Simulation summary

Calculations on Bi dopant at an Si lattice site, 1/2⟨110⟩{001} Lomer edge dislocation, in silicon (Fd-3m) (Burgers vector 1/2⟨110⟩, line along ⟨110⟩, glide plane (001), core structure: 5/7 ring, one defect per 15.4 Å of line) with HSE06 on r2SCAN geometries (remark: the same calculation in r2SCAN missed its lab check; the crystal between the cell's cores is strongly sheared) yield a binding energy to the dislocation (positive if they attract, Fermi level 0.23 eV above the valence band) of 0.92 eV and a binding energy to the dislocation (positive if they attract, Fermi level 0.93 eV above the valence band) of 1.18 eV.

Calculations on Si on Ir's site at the 1/2⟨110⟩ 60° dislocation in Ir (Fm-3m) (Burgers vector 1/2⟨110⟩, line along ⟨110⟩, glide plane (111), one defect per 8.1 Å of line) with DFT (PBEsol) (remark: the same calculation in r2SCAN missed its lab check in other metals) yield a binding energy to the dislocation (positive if they attract) of 0.81 eV.

Calculations on interstitial F at the prismatic ⟨a⟩ edge dislocation in Ru (P63/mmc) (Burgers vector 1/3⟨11-20⟩, line along [0001], glide plane (1-100), one defect per 8.5 Å of line) with r2SCAN on PBEsol geometries (remark: this method missed its lab check in other metals) yield a binding energy to the dislocation (positive if they attract) of 3.79 eV.

Calculations on Sn_Co at the prismatic ⟨a⟩ edge dislocation in cobalt (P63/mmc) (Burgers vector 1/3⟨11-20⟩, line along [0001], glide plane (1-100), one defect per 8.2 Å of line) with RPBE (remark: the same calculation in r2SCAN missed its lab check in other metals) yield a binding energy to the dislocation (positive if they attract) of 1.14 eV.

Calculations on interstitial H at the C core of the Frank partial of vacancy type in silicon carbide (P63mc) (4H polytype, Burgers vector 1/4[0001], line along ⟨11-20⟩, fault plane (0001), lowest core structure found, one defect per 12.3 Å of line) with HSE06 on r2SCAN geometries (remark: the same calculation in r2SCAN missed its lab check in Si) yield a binding energy to the dislocation (positive if they attract, Fermi level at mid-gap, charge 0 at the core and +1 in the bulk) of 2.19 eV and a binding energy to the dislocation (positive if they attract, charge +1) of 2.15 eV.

Calculations on the N vacancy at the threading screw dislocation (TSD) with b = c in gallium(III) nitride (P63mc) (Burgers vector [0001], line along [0001], lowest core structure found, one defect per 10.4 Å of line) with HSE06 on r2SCAN geometries (remark: the same calculation in r2SCAN missed its lab check in Si) yield a binding energy to the dislocation (positive if they attract, Fermi level 1.36 eV above the valence band) of 2.91 eV and a binding energy to the dislocation (positive if they attract, Fermi level 3.07 eV above the valence band) of 4.68 eV.

Calculations on Co on W's site at the 1/2⟨111⟩ screw dislocation in W (Im-3m) (Burgers vector 1/2⟨111⟩, line along ⟨111⟩, one defect per 8.2 Å of line) with RPBE on PBEsol geometries (remark: the same calculation in r2SCAN missed its lab check) yield a binding energy to the dislocation (positive if they attract) of 0.70 eV.

With dielectric-dependent r2SCAN hybrid on r2SCAN geometries, we obtain for substitutional O on the As site at the As-core 30° Shockley partial in gallium(III) arsenide (F-43m) (Burgers vector 1/6⟨112⟩, line along ⟨110⟩, glide plane (111), core structure: glide set, with its core atoms paired along the line, one defect per 16.0 Å of line) (remark: the same calculation in r2SCAN missed its lab check in Si; includes the potential of a charged line, which depends on the cell) a binding energy to the dislocation (positive if they attract, Fermi level at mid-gap, charge -1 at the core and +1 in the bulk) of 1.81 eV.

Calculations on interstitial Li at the 30° Shockley partial in Ge (Fd-3m) (Burgers vector 1/6⟨112⟩, line along ⟨110⟩, glide plane (111), core structure: glide set, with its core atoms paired along the line, one defect per 16.1 Å of line) with DFT (r2SCAN) (remark: this method missed its lab check in Si) yield a binding energy to the dislocation (positive if they attract, charge +1) of 0.37 eV.

With r2SCAN on PBEsol geometries, we obtain for Ti on Mo's site at the 1/2⟨111⟩ screw dislocation in Mo (Im-3m) (Burgers vector 1/2⟨111⟩, line along ⟨111⟩, one defect per 8.1 Å of line) (remark: this method missed its lab check in other metals; only the best place tried, as it's hardly bound or is repelled) a binding energy to the dislocation (positive if they attract) of 0.04 eV.

With RPBE on PBEsol geometries, we obtain for Rh-site Ag impurity at the edge dislocation (b = 1/2⟨110⟩) in rhodium metal (Fm-3m) (Burgers vector 1/2⟨110⟩, line along ⟨112⟩, glide plane (111), one defect per 9.3 Å of line) (remark: the same calculation in r2SCAN missed its lab check in other metals) a binding energy to the dislocation (positive if they attract) of 0.52 eV.

Calculations on Ga-site Sn at the Ga core of the 90° Lomer dislocation in gallium(III) phosphide (F-43m) (Burgers vector 1/2⟨110⟩, line along ⟨110⟩, glide plane (001), core structure: 5/7 ring, one defect per 15.4 Å of line) with dielectric-dependent r2SCAN hybrid on r2SCAN geometries (remark: the same calculation in r2SCAN missed its lab check in Si; includes the potential of a charged line, which depends on the cell; the crystal between the cell's cores is strongly sheared) yield a binding energy to the dislocation (positive if they attract, charge +1) of 0.96 eV.

With DFT (PBEsol), we obtain for Al-site Si impurity at the edge dislocation (b = 1/2⟨110⟩) in aluminum (Fm-3m) (Burgers vector 1/2⟨110⟩, line along ⟨112⟩, glide plane (111), one defect per 9.8 Å of line) (remark: the same calculation in r2SCAN missed its lab check) a binding energy to the dislocation (positive if they attract) of 0.16 eV.